crystal	space group	system	functional	remark	result
single N-for-O substitution in amorphous-phase Ga2O3	-	charge -1, as a nitride ion, with N bonded to Ga at 1.81 Å, Ga at 1.82 Å, Ga at 1.88 Å	r²SCAN	a learned potential made the glass	harmonic wavenumber of the highest localised defect vibration (host immobilised) 822 cm^-1; net charge on that N (Bader partitioning) -1.64 e
polar orthorhombic (Pca2_1) ZrO2, Y on 6.25% of cation sites, Gd on 6.25% of cation sites, compensating O vacancies on 3.12% of O sites	-	0 GPa, Zr28Y2Gd2O62 quasirandom supercell, single configuration	PBEsol	not checked against measurements; a more distorted form of the stress-free polar phase is lower	lattice parameter a 5.273 angstrom; unit-cell parameter b 5.094 angstrom; c-axis lattice constant 5.146 angstrom
amorphous 1:2:1 indium-gallium-zinc oxide	-	O atom (bonded to 2 In and 2 Ga; to 2 In and 1 Ga without the defect; 1.76 Å from the defect) at interstitial H (charge -1; as a hydroxyl; nearest metals In at 2.5 Å, In at 2.6 Å, In at 2.6 Å, Ga at 2.9 Å and In at 3.0 Å)	HSE06 on r²SCAN geometries	such values missed their lab check; a learned potential made the glass; it may ionize in a larger cell; metals trap two of the electrons, and in HSE06 such forms are almost never as stable as charge +1; includes a lasting rearrangement of the glass; the sign means little, as η is near 1	nuclear quadrupole coupling constant C_Q of ¹⁷O -2.11 MHz
bare (111)-oriented iridium surface	-	surface Ir atom (bonded to 9 Ir, and to Cl of the adsorbate; level with the adsorbate-free surface's top heavy atom; one of 4 alike) beside reacted WOCl4 (split into Cl3OW (on Ir) and Cl (on Ir)), surface coverage 0.98 nm⁻²	RPBE ΔSCF on r²SCAN+rVV10 geometries	its lab check passed, but had no case like this; other products may be lower	binding energy of the Ir 4f7/2 photoemission line (zero at the Fermi level, calibrated using one measured line) 60.48 eV; binding energy offset of the iridium 4f7/2 photoemission peak from the substrate's own peak -0.33 eV
diamond cubic Si	Fd-3m	Zn on Si's site next to interstitial O, charge -1, spin 1/2, about Cs symmetry, nucleus: Si with 4 Si at 2.35 to 2.36 Å, 7.27 Å from the atom with the most spin	HSE06	-	integrated spin magnetization in the atom's Voronoi volume 0.035 electrons; s contribution to the site's PAW-sphere spin magnetisation 0.004 electrons; site-projected net spin of p character (PAW sphere) 0.010 electrons; integrated d spin density inside the atomic PAW sphere 0.001 electrons
oxidative attack of Br2 on the In–N bond of the In(OH)2(H2O)–NH2 cluster model of InN in water	-	3 more waters included explicitly, 1 mol dm⁻³ etchant, oxidation proceeds stepwise	PBE0-D3(BJ)/SMD//B3LYP-D4	this method missed its lab check; the change with temperature is unreliable; rough, as its top isn't a saddle; the metal has fewer neighbors than in many solids, so may react far more easily than its film; the metal may hold too few waters; ωB97M-V's barriers on metals are below measured ones	decadic logarithm of the Eyring–Polanyi rate per bond in s⁻¹ at 80 °C with etchant at 1 mol dm⁻³ 1.2
the reaction Mo(acac)2* → Mo(acac)* + acac* on Mo(321)	-	acac: acetylacetonate	optB88-vdW//rev-vdW-DF2	this method puts whole depositions too far uphill	reaction energy E_rxn, non-interacting separate adsorbates -0.74 eV
a-InGaO (In:Ga = 1:1)	-	O atom (neighbours Ga at 1.95 Å (which has 3 O), In at 2.23 Å (6 O), In at 2.23 Å (6 O), In at 2.37 Å (6 O); 2.6 Å from the defect) at an O vacancy (charge 0; the missing O was bonded to 1 In and 2 Ga; nearest metals Ga at 1.7 Å, Ga at 1.7 Å, In at 2.5 Å, In at 2.9 Å and Ga at 3.2 Å)	HSE06 on r²SCAN geometries	such values missed their lab check; a learned potential made the glass	nuclear quadrupole coupling constant C_Q of ¹⁷O -4.54 MHz; EFG asymmetry parameter η 0.40
LiPd2Sn	Fm-3m	r2SCAN structure	r²SCAN with spin–orbit coupling	the lattice has imaginary phonons at 295 K in one or more functionals	ballistic conductance per unit area across the (001) plane 0.905 ×10¹⁵ S/m²; ballistic conductance per unit area across the (110) plane 0.897 ×10¹⁵ S/m²; ballistic conductance per unit area across the (111) plane 0.915 ×10¹⁵ S/m²
a-InGaO (In:Ga = 1:5)	-	O atom (bonded to 1 In and 2 Ga; 2.67 Å from the defect) at an O vacancy (charge 0; the missing O was bonded to 4 Ga; nearest metals Ga at 1.3 Å, Ga at 1.6 Å, Ga at 2.3 Å, Ga at 2.3 Å and Ga at 3.4 Å)	HSE06 on r²SCAN geometries	such values missed their lab check; a learned potential made the glass	nuclear quadrupole coupling constant C_Q of ¹⁷O 4.61 MHz
H-covered Si(001)-2×1, with its top three layers of Ge	-	reaction H* + H* → H2(g) (recombinative desorption) with one atom from each of two neighbouring top atoms that aren't dimerised (GeH-H and GeH-H), slab model with a 2.36 nm² lateral cell	HSE06-D3(BJ)//r²SCAN+rVV10 with a ωB97M-V cluster correction	not checked against measurements	ΔE_rxn (separated products) 0.02 eV; reaction energy ΔE before by-product desorption, products adsorbed -0.03 eV; E_des of the gaseous product 0.05 eV
interstitial O in amorphous In-Ga-Zn-O with an In:Ga:Zn atomic ratio of 10:1:1	-	E_F at the CBM, referenced to ½O2	HISS	a learned potential made the glass; not checked against measurements, and a related check on crystals missed	formation energy spread (1σ) over sites at charge 0 0.21 eV; formation energy spread (1σ) over sites at charge -2 0.39 eV
alpha-Al2O3	-	O-site N, charge +3, atom: Al with 5 O at 1.77 to 2.02 Å and 1 N at 2.09 Å, 2.1 Å from the defect	PBEsol ΔSCF on r²SCAN geometries	such values missed their lab check, which had only other elements	Al 2p core-level binding energy shift from the defect-free crystal 1.53 eV
Li–Cd pair (neutral atoms, isolated)	-	lowest-energy state found, with respect to the isolated atoms	scalar-relativistic ωB97M-V	not checked against measurements	pair interaction energy at an interatomic distance of 2.4 Å 0.078 eV; pair interaction energy at an interatomic distance of 2.6 Å -0.097 eV
W (110), bare	-	reaction [C5H7O2]* + Ta(NMe2)5 → NMe2* + [C5H7O2]Ta(NMe2)4* (Ta(NMe2)5 = pentakis(dimethylamido)tantalum) at a full inhibitor layer of acetylacetone (enol) (bound by Hacac → C5H7O2* + ½ H2; 2.7 per nm²), less one molecule per cell,, A = 1.48 nm², P = 10 Pa	transition-state theory on rev-vdW-DF2//r²SCAN+rVV10	not checked against measurements; from a constrained structure, not a true saddle; the final products' energy is unknown; with estimated vibrations	log10 of the net rate per site in s⁻¹ at 150 °C, ignoring competing reactions -35.2; log10 of the net rate per site in s⁻¹ at 250 °C, ignoring competing reactions -29.7; log10 of the net rate per site in s⁻¹ at 350 °C, ignoring competing reactions -25.9
Si dangling bond (backed by two Si and one O) with B in place of the Si near the interface of HfO2/SiO2 on Si(001)	-	interface 1 (SiO2 on the upper Si(001) face), 0.6 Å into the Si	TASK	one site in one model; one charge is only metastable; its depth differs with its charge; the same calculation in HSE06 missed its lab check	Fermi energy relative to the Si VBM at which charge states +1 and 0 are equally stable -2.01 eV